First-principles data

CsCdF2I [Pmmm] / PBE+D3(BJ) / me*: 0.35 m0
Th2Co17 [R-3m], -1.5% uniaxial strain parallel to [11-20] / PBEsol / average transverse strain: 0.495 %
Ge2SSe [Pmn21] / LDA (remark: doubtful: it includes the strain energy of another functional's geometry) / ΔEf: -0.27 eV atom⁻¹
W5Si3 [I4/mcm] / WC / electronic DOS in a window of about ±0.4 eV centered on the Fermi energy: 0.557 states/eV per atom